DFT results

1. amorphous InGaZnO4, Ga atom (bonded to 4 O; 3.34 Å from the defect) at an O vacancy holding one H (charge -1; as H on metal; the missing O was bonded to 1 In, 1 Ga and 2 Zn; nearest metals Ga at 2.0 Å, In at 2.1 Å, Zn at 2.3 Å, Zn at 2.4 Å and In at 3.6 Å): HSE06 on r2SCAN geometries (remark: such values missed their lab check; a learned potential made the glass; it may ionize in a larger cell; metals trap two of the electrons, and in HSE06 such forms are almost never as stable as charge +1) ⁷¹Ga NMR quadrupolar coupling parameter C_Q -18.1 MHz